compound, space group, case, theory, remark, result
ScYO3, No. 161, -, DFT-PBEsol, doubtful, hole mass (harmonic mean over directions) 1.823 m_e
LiLaTe2O8, No. 82, -, mBJ, doubtful, hole mass (harmonic mean over directions) 5.504 m_e
2H-WSSe, -, "biaxial ε_∥ = -2%, (0001) plane", optB88-vdW, -, "hole mass (harmonic mean over directions) 0.912 m_e; energy relative to the unstrained cell 13.02 meV/atom; mean in-plane stress, positive in tension -5.377 GPa"
MgHg2ZnS4, No. 156, -, DFT-PBEsol, doubtful: the gap is so narrow that the bands may be inverted, hole mass (harmonic mean over directions) 0.214 m_e
InGa3S4, No. 156, -, PBE+D3(BJ), -, hole mass (harmonic mean over directions) 0.377 m_e
M'-lutetium tantalate, -, -, DFT-r2SCAN, -, hole mass (harmonic mean over directions) 1.973 m_e
In2S2Te, I41md, -, optB86b-vdW, doubtful, hole mass (harmonic mean over directions) 2.160 m_e
barium hydride fluoride, No. 216, -, LAK, doubtful, hole mass (harmonic mean over directions) 7.518 m_e